TiZrSc2O (No. 123) was studied in DFT (r2SCAN), where its field gradient Vzz (O) equals 1.88 ×10²¹ V/m², its field gradient's asymmetry (O) equals 0.00, its quadrupole coupling size (O) equals 1.16 MHz and its highest NQR line (O) equals 0.349 MHz. Within r2SCAN+rVV10, Sc2Ba2Sb2P (No. 139) is found to have a field gradient Vzz (Ba) of -8.02 ×10²¹ V/m², a field gradient's asymmetry (Ba) of 0.00, a quadrupole coupling size (Ba) of 45.8 MHz, a highest NQR line (Ba) of 22.9 MHz, a field gradient Vzz (Sc) of -8.47 ×10²¹ V/m² and a field gradient's asymmetry (Sc) of 0.24. FeCa2O4 (No. 55) was studied in r2SCAN+U, where its field gradient Vzz (Ca) equals -3.21 ×10²¹ V/m², its field gradient's asymmetry (Ca) equals 0.21, its quadrupole coupling size (Ca) equals 3.16 MHz, its highest NQR line (Ca) equals 0.675 MHz, its field gradient Vzz (Fe) equals -5.88 ×10²¹ V/m² and its field gradient's asymmetry (Fe) equals 0.41. Within r2SCAN+rVV10, OsCs2O5 (No. 42) is found to have a field gradient Vzz (Cs) of -3.99 ×10²¹ V/m², a field gradient's asymmetry (Cs) of 0.01, a quadrupole coupling size (Cs) of 0.331 MHz and a highest NQR line (Cs) of 0.071 MHz. Within DFT (r2SCAN), ZnTi3O (No. 63) is found to have a field gradient Vzz (Zn) of 6.78 ×10²¹ V/m², a field gradient's asymmetry (Zn) of 0.48, a quadrupole coupling size (Zn) of 20.0 MHz, a highest NQR line (Zn) of 5.76 MHz, a field gradient Vzz (O) of -1.01 ×10²¹ V/m² and a field gradient's asymmetry (O) of 0.37. Within DFT (r2SCAN), Ni2FeScC (No. 123) is found to have a field gradient Vzz (Sc) of 2.01 ×10²¹ V/m², a field gradient's asymmetry (Sc) of 0.00, a quadrupole coupling size (Sc) of 10.7 MHz, a highest NQR line (Sc) of 2.29 MHz, a field gradient Vzz (Fe) of -3.86 ×10²¹ V/m² and a field gradient's asymmetry (Fe) of 0.00. Within DFT (r2SCAN), Pb3O(OH)2I2 (C2/m) is found to have a field gradient Vzz (H) of 4.48 ×10²¹ V/m², a field gradient's asymmetry (H) of 0.02, a quadrupole coupling size (H) of 0.310 MHz and a highest NQR line (H) of 0.234 MHz. Ga6RuNiBa2 (No. 166) was studied in DFT (r2SCAN), where its field gradient Vzz (Ga) equals -12.8 ×10²¹ V/m², its field gradient's asymmetry (Ga) equals 0.13, its quadrupole coupling size (Ga) equals 53.1 MHz and its highest NQR line (Ga) equals 26.6 MHz. ZnAg2Ca3 (No. 123) was studied in DFT (r2SCAN), where its field gradient Vzz (Ag) equals -1.98 ×10²¹ V/m², its field gradient's asymmetry (Ag) equals 0.00, its field gradient Vzz (Zn) equals 0.74 ×10²¹ V/m², its field gradient's asymmetry (Zn) equals 0.00, its quadrupole coupling size (Zn) equals 2.18 MHz and its highest NQR line (Zn) equals 0.654 MHz. ordered Sc3AsSe0.5S1.5 (No. 12) was studied in DFT (r2SCAN), where its field gradient Vzz (As) equals 0.52 ×10²¹ V/m², its field gradient's asymmetry (As) equals 0.49, its quadrupole coupling size (As) equals 3.91 MHz, its highest NQR line (As) equals 2.03 MHz, its field gradient Vzz (Se) equals 1.81 ×10²¹ V/m² and its field gradient's asymmetry (Se) equals 0.04. Within r2SCAN+U, NpSrLi2Br8 (No. 2) is found to have a field gradient Vzz (Li) of 0.077 ×10²¹ V/m², a field gradient's asymmetry (Li) of 0.40, a quadrupole coupling size (Li) of 0.074 MHz, a highest NQR line (Li) of 0.038 MHz, a field gradient Vzz (Sr) of 4.75 ×10²¹ V/m² and a field gradient's asymmetry (Sr) of 0.86. Within DFT (r2SCAN), Bi2Pd8Te (No. 12) is found to have a field gradient Vzz (Bi) of -17.4 ×10²¹ V/m², a field gradient's asymmetry (Bi) of 0.51, a quadrupole coupling size (Bi) of 178 MHz, a highest NQR line (Bi) of 29.0 MHz, a field gradient Vzz (Te) of -3.73 ×10²¹ V/m² and a field gradient's asymmetry (Te) of 0.35. Within DFT (r2SCAN), Be4BaLi2O6 (No. 130) is found to have a field gradient Vzz (Li) of -0.197 ×10²¹ V/m², a field gradient's asymmetry (Li) of 0.41, a quadrupole coupling size (Li) of 0.190 MHz, a highest NQR line (Li) of 0.098 MHz, a field gradient Vzz (Ba) of -2.31 ×10²¹ V/m² and a field gradient's asymmetry (Ba) of 0.00. Within DFT (r2SCAN), AlZn5Pd6 (No. 71) is found to have a field gradient Vzz (Al) of -0.95 ×10²¹ V/m², a field gradient's asymmetry (Al) of 0.10, a quadrupole coupling size (Al) of 3.36 MHz and a highest NQR line (Al) of 1.01 MHz. Within DFT (r2SCAN), YCoSb2 (P4/nmm) is found to have a field gradient Vzz (Y) of -2.18 ×10²¹ V/m², a field gradient's asymmetry (Y) of 0.16, a field gradient Vzz (Co) of -2.45 ×10²¹ V/m², a field gradient's asymmetry (Co) of 0.65, a quadrupole coupling size (Co) of 24.9 MHz and a highest NQR line (Co) of 5.10 MHz. CuCaSb (No. 194) was studied in DFT (r2SCAN), where its field gradient Vzz (Ca) equals -0.15 ×10²¹ V/m², its field gradient's asymmetry (Ca) equals 0.00, its quadrupole coupling size (Ca) equals 0.148 MHz, its highest NQR line (Ca) equals 0.032 MHz, its field gradient Vzz (Cu) equals 7.24 ×10²¹ V/m² and its field gradient's asymmetry (Cu) equals 0.00. Within DFT (r2SCAN), ZnPt3Y3 (No. 63) is found to have a field gradient Vzz (Zn) of 10.1 ×10²¹ V/m², a field gradient's asymmetry (Zn) of 0.31, a quadrupole coupling size (Zn) of 29.8 MHz and a highest NQR line (Zn) of 8.77 MHz. Within DFT (r2SCAN), EuNaAs2O7 (No. 5) is found to have a field gradient Vzz (Na) of 1.44 ×10²¹ V/m², a field gradient's asymmetry (Na) of 0.33, a quadrupole coupling size (Na) of 3.62 MHz, a highest NQR line (Na) of 1.84 MHz, a field gradient Vzz (As) of 13.4 ×10²¹ V/m² and a field gradient's asymmetry (As) of 0.07. Within DFT (r2SCAN), Hf4MnNiP2 (Pm) is found to have a field gradient Vzz (Mn) of 4.41 ×10²¹ V/m², a field gradient's asymmetry (Mn) of 0.31, a quadrupole coupling size (Mn) of 35.2 MHz, a highest NQR line (Mn) of 10.4 MHz, a field gradient Vzz (Ni) of 2.93 ×10²¹ V/m² and a field gradient's asymmetry (Ni) of 0.84. Within DFT (r2SCAN), GaRhV2 (No. 139) is found to have a field gradient Vzz (Rh) of 2.47 ×10²¹ V/m², a field gradient's asymmetry (Rh) of 0.00, a field gradient Vzz (Ga) of 1.35 ×10²¹ V/m², a field gradient's asymmetry (Ga) of 0.00, a quadrupole coupling size (Ga) of 5.60 MHz and a highest NQR line (Ga) of 2.80 MHz. KRuInH6 (P312) was studied in DFT (r2SCAN), where its field gradient Vzz (K) equals -2.43 ×10²¹ V/m², its field gradient's asymmetry (K) equals 0.00, its quadrupole coupling size (K) equals 3.54 MHz, its highest NQR line (K) equals 1.77 MHz, its field gradient Vzz (Ru) equals 0.39 ×10²¹ V/m² and its field gradient's asymmetry (Ru) equals 0.00. C14H13NO6Zn (No. 2) was studied in r2SCAN+rVV10, where its field gradient Vzz (N) equals -5.31 ×10²¹ V/m², its field gradient's asymmetry (N) equals 0.11, its quadrupole coupling size (N) equals 2.63 MHz, its highest NQR line (N) equals 2.04 MHz, its field gradient Vzz (Zn) equals -3.26 ×10²¹ V/m² and its field gradient's asymmetry (Zn) equals 0.88. D019 trititanium aluminide was studied in DFT (r2SCAN), where its field gradient Vzz (Ti) equals -2.08 ×10²¹ V/m², its field gradient's asymmetry (Ti) equals 0.00, its quadrupole coupling size (Ti) equals 12.4 MHz, its highest NQR line (Ti) equals 2.66 MHz and its field gradient Vzz (Al) equals -0.01 ×10²¹ V/m². PbGaPuO5 (C2/c) was studied in r2SCAN+U, where its field gradient Vzz (Pb) equals 29.2 ×10²¹ V/m², its field gradient's asymmetry (Pb) equals 0.32, its field gradient Vzz (Ga) equals 2.54 ×10²¹ V/m², its field gradient's asymmetry (Ga) equals 0.42, its quadrupole coupling size (Ga) equals 10.5 MHz and its highest NQR line (Ga) equals 5.40 MHz.